First-principles data

PBEsol ΔSCF on r2SCAN+rVV10 geometries predicts that an O atom (in O2Ru; bonded to Ru, and to 2 W of the surface) of reacted RuO4 (split into O2Ru (on W) and 2 × O (on W)) on half-monolayer (2×1) phase of O in triply coordinated sites on W(110) (adsorbed at a surface density of 0.88 × 10¹⁴ per cm²) (remark: not checked against measurements; other products may be lower) has a core-level O 1s binding-energy shift (relative to O bonded to Ru in gaseous RuO4, after adding the adsorbate-free surface's work function) of -3.94 eV. r2SCAN+rVV10 on r2SCAN geometries gives the recoil ejection of Hf from the surface of monoclinic HfO2 (-111) slab, initially bare and then modified by exchanging O for 2 Cl (3.1 per nm²) (Hf pushed directly away from the surface along its normal, 4 Hf-O and 2 Hf-Cl bonds holding it, 2.33 Å beneath the uppermost atom, 1.31 nm² cell at 0 K) (remark: not checked against measurements) a frozen-atom removal energy (to take neutral Hf far away with every atom frozen) of 23.62 eV. r2SCAN+rVV10 gives the etch step (*Si)3SiBr + F(g) → Si-F-Si, with the radical bridging the two atoms whose bond has parted (F• breaking the Si-Si back bond) on Si(111), with one Br on each top Si atom (1.15 nm² cell) (remark: its electronic state is in doubt) a length of the new Si-F bond in the product of 1.72 Å. r2SCAN ΔSCF gives a metal with a share of the trapped electrons at an O vacancy holding one H (charge -1; with two electrons trapped on metals) in indium gallium oxide (amorphous, 3 In per 1 Ga) (remark: not checked against measurements; a learned potential made the glass; without the cell's charged background, about 0.2 eV higher per unit of positive charge; most sites may ionize in a larger cell; some sites aren't minima in HSE06; some sites include a lasting rearrangement of the glass; most sites are probably less stable than at charge +1) a core-level Ga 2p binding-energy shift (relative to its element's mean in the defect-free film, mean over 8 sites where that is Ga) of -0.47 eV, a core-level Ga 2p binding-energy shift (relative to its element's mean in the defect-free film, lowest of 8 sites where that is Ga) of -0.77 eV, a core-level Ga 2p binding-energy shift (relative to its element's mean in the defect-free film, highest of 8 sites where that is Ga) of -0.09 eV, a core-level In 3d binding-energy shift (relative to its element's mean in the defect-free film, mean over 25 sites where that is In) of -0.44 eV, a core-level In 3d binding-energy shift (relative to its element's mean in the defect-free film, lowest of 25 sites where that is In) of -0.79 eV and a core-level In 3d binding-energy shift (relative to its element's mean in the defect-free film, highest of 25 sites where that is In) of 0.25 eV. harmonic transition-state theory on rev-vdW-DF2 gives the reaction Mo(N(CH3)2)4* → Mo(N(CH3)2)3* + N(CH3)2* on Si-terminated tetragonal MoSi2(112) (remark: this method missed its lab check on barriers; the barrier may be far too high, as the path may not begin at the reactant's lowest pose; no saddle, as the path falls straight to the products; further bonds break past the saddle) a log10 of the forward rate constant in s⁻¹ (200 °C) of 9.4, a log10 of the forward rate constant in s⁻¹ (300 °C) of 10.0, a log10 of the forward rate constant in s⁻¹ (400 °C) of 10.4 and a log10 of the backward rate constant in s⁻¹ (300 °C, per site at unit coverages) of -12.8. HSE06 predicts that an O vacancy defect near the interface of an amorphous Al2O3 film with a β-Ga2O3(-201) substrate (site with 3 Ga nearest neighbours, 1.1 Å into β-Ga2O3 from interface 1) (remark: one site in one model; a metastable level; not converged with the cell's size; this method missed its lab check; includes rebonding) has a vertical level above valence band of β-Ga2O3 (charge +1 to +2) of 0.62 eV, a relaxation energy after the vertical transition (charge +1 to +2) of 2.15 eV and a mass-weighted displacement ΔQ between the charge states (+2/+1) of 12.1 amu^½ Å. rev-vdW-DF2 predicts that the band of the Si-O stretch of OH bonded to Si (the lower in wavenumber of 2 such; 5 modes per cell) on α-quartz SiO2(10-10) with 7.6 vicinal silanols per nm² (1.3 nm² per periodic cell) (remark: not checked against measurements) has an infrared intensity (per cell, field normal to the surface) of 19 km/mol. HSE06-D3(BJ)//r2SCAN+rVV10 with a ωB97M-V cluster correction predicts that the etch step (*Ge)Si(OH)3 + H2O(g) → *GeH + Si(OH)4(g) (H2O breaking the last Si-Ge back bond) on (111)-oriented germanium in which every top surface atom carries one H atom (A_cell = 1.25 nm²) (remark: r2SCAN+rVV10 missed its lab check on barriers) has an activation barrier (from the adsorbed state) of 1.22 eV, a transition-state energy (relative to the separated reactants) of 0.76 eV and a reverse barrier (from the adsorbed products) of 1.65 eV. LAK on r2SCAN geometries gives anatase TiO2 (I41/amd) with Ge/(Ge+Ti) = 6.25% (1.8×10²¹ cm⁻³) (periodically repeated neutral dopants, lattice constants fixed at the undoped r2SCAN values, no SOC) (remark: not checked against measurements) a shift on doping of the lowest level into which the valence band edge splits of -0.064 eV, a spectral weight of the lowest level into which the valence band edge splits of 33 %, a shift on doping of the second-lowest level into which the valence band edge splits of 0.063 eV and a spectral weight of the second-lowest level into which the valence band edge splits of 65 %. HSE06 on r2SCAN geometries gives an O atom (bonded to 3 Ga at 1.83 to 1.89 Å) (the lower in coupling of 2 such) in amorphous Ga-Zn oxide (Ga:Zn = 5:1) (defect-free, quenched sample 6) (remark: such values missed their lab check; a learned potential made the glass) a quadrupole coupling C_Q of ¹⁷O of 6.01 MHz. r2SCAN predicts that Mo diffusing by the vacancy mechanism in titanium monosilicide (TiSi) (space group Pnma, No. 62) (Ti-site substitution plus Ti vacancy, b < c < a cell convention) (remark: not checked against measurements; activation energies built on it missed their lab check) has a migration barrier (along [010]) of 3.89 eV, a upper bound on the migration barrier (in all three dimensions) of 4.12 eV and a top of the highest hop in which the guest moves (above the lowest guest-vacancy pair) of 3.89 eV. HSE06 gives GeO2/Ge(111) interface with a nearby oxygen vacancy (d = 1.4 Å from interface 1 into a-GeO2, local coordination 2 × Ge) (remark: one site in one model; one charge is only metastable; this method missed its lab check; includes rebonding) a mass-weighted displacement ΔQ between the charge states (+2/0) of 22.6 amu^½ Å.